First-principles data

[transition-state theory on r²SCAN+rVV10] Si(110), with one H on each top Si atom, etch step (*Si)(*SiH)2SiH + HF(g) → (*SiH)2SiHF + *SiH (HF breaking the Si-Si back bond), 1.25 nm² cell (remark: this method missed its lab check on barriers): log10(r/s⁻¹) for barrier crossing per vacant site from the gas at 1 Torr and 25 °C = -24.7, log10(r/s⁻¹) for barrier crossing per vacant site from the gas at 1 Torr and 250 °C = -12.6, log10(r/s⁻¹) for barrier crossing per vacant site from the gas at 1 Torr and 600 °C = -6.2, log10 of the elementary-step rate constant in s⁻¹ from the adsorbed state at T = 25 °C = -18.4
[transition-state theory on rev-vdW-DF2//r²SCAN+rVV10] amorphous SiO2 with 1.4 free OH per nm², ligand transfer O* + SF4 → O-SF3* + F*, which hands F to a top Si atom (originally bonded to 4 O), surface unit cell of 1.45 nm² (remark: not checked against measurements; one patch of a glass that a learned potential made; the site is in a strained three-membered ring; the surface is metastable, as it has a lower form): log10(rate/s⁻¹) per free site, from the gas at 1 Torr and 150 °C = -2.7, log10(rate/s⁻¹) per free site, from the gas at 1 Torr and 250 °C = -2.1, log10(rate/s⁻¹) per free site, from the gas at 1 Torr and 350 °C = -1.7, log10 k_ads→TS (s⁻¹) at 150 °C, adsorbed state as reactant = 4.0, log10 k_ads→TS (s⁻¹) at 250 °C, adsorbed state as reactant = 5.4, log10 k_ads→TS (s⁻¹) at 350 °C, adsorbed state as reactant = 6.3